[HSE06] ferroelectric orthorhombic hafnium(IV) oxide, complex formed by a F dopant on an O site and a F dopant on an O site (F_O–F_O), charge +1, spin 1/2, on the O site with 3 Hf at a mean 2.10 Å and the O site with 3 Hf at a mean 2.10 Å, about C1 symmetry, nucleus: F with 3 Hf at 2.17 to 2.34 Å, part of the defect, 2.17 Å from the atom with the most spin (remark: this charge is never the stable one; the electron may be partly the host's own; in a test radical the isotropic part was over 25% off the all-electron value): smallest-magnitude principal value of the ¹⁹F hyperfine tensor = 6.75 MHz, ¹⁹F principal hyperfine coupling constant (intermediate in magnitude) = 7.63 MHz, principal fluorine-19 hyperfine coupling of greatest magnitude = 21.4 MHz, core-polarization contribution to the isotropic ¹⁹F hyperfine constant = -0.50 MHz
[HSE06] hafnium zirconate (Pc, No. 7), complex formed by a F dopant on an O site and a Sc dopant on a Hf site (F_O–Sc_Hf), polar orthorhombic phase, Hf and Zr in alternate (001) planes, charge +1, spin 1/2, on the O site with 2 Hf and 1 Zr at a mean 2.11 Å, about C1 symmetry, nucleus: F with 1 Sc at 2.15 Å, 1 Hf at 2.26 Å and 1 Zr at 2.27 Å, part of the defect, 2.95 Å from the atom with the most spin (remark: a lower, rearranged state exists; in a test radical the isotropic part was over 25% off the all-electron value): smallest-magnitude principal value of the ¹⁹F hyperfine tensor = 1.30 MHz, ¹⁹F principal hyperfine coupling constant (intermediate in magnitude) = -4.04 MHz, principal fluorine-19 hyperfine coupling of greatest magnitude = -4.96 MHz, core-polarization contribution to the isotropic ¹⁹F hyperfine constant = 0.22 MHz
[HSE06] zinc-blende SiGe, complex formed by a B dopant on a Si site and interstitial F (B_Si–F_i), an ordered alloy, charge -1, spin 1/2, about C3v symmetry, nucleus: F with 1 B at 1.43 Å, part of the defect, 2.2 Å from the atom with the most spin (remark: this charge is never the stable one; probably depends on the cell's size; in a test radical the isotropic part was over 25% off the all-electron value): smallest-magnitude principal value of the ¹⁹F hyperfine tensor = 404 MHz, ¹⁹F principal hyperfine coupling constant (intermediate in magnitude) = 404 MHz, principal fluorine-19 hyperfine coupling of greatest magnitude = 457 MHz, core-polarization contribution to the isotropic ¹⁹F hyperfine constant = -4.21 MHz
[HSE06] disilicon dinitride oxide (Cmc2_1, No. 36), complex formed by a F dopant on an O site and a F dopant on an O site (F_O–F_O), charge -1, spin 1/2, about Cs symmetry, nucleus: F with 2 Si at 1.89 to 1.92 Å, part of the defect, 1.89 Å from the atom with the most spin (remark: this charge is never the stable one; in a test radical the isotropic part was over 25% off the all-electron value): smallest-magnitude principal value of the ¹⁹F hyperfine tensor = 291 MHz, ¹⁹F principal hyperfine coupling constant (intermediate in magnitude) = 294 MHz, principal fluorine-19 hyperfine coupling of greatest magnitude = 756 MHz, core-polarization contribution to the isotropic ¹⁹F hyperfine constant = -101 MHz
[HSE06] MgO (Fm-3m), F on O's site next to a vacancy of Mg, charge 0, spin 1/2, about C4v symmetry, nucleus: F with 5 Mg at 2.07 to 2.18 Å, part of the defect, 4.31 Å from the atom with the most spin (remark: HSE06, which gave the structure, may spread the hole too far; in a test radical the isotropic part was over 25% off the all-electron value): smallest-magnitude principal value of the ¹⁹F hyperfine tensor = -0.26 MHz, ¹⁹F principal hyperfine coupling constant (intermediate in magnitude) = -0.26 MHz, principal fluorine-19 hyperfine coupling of greatest magnitude = 2.29 MHz, core-polarization contribution to the isotropic ¹⁹F hyperfine constant = 0.02 MHz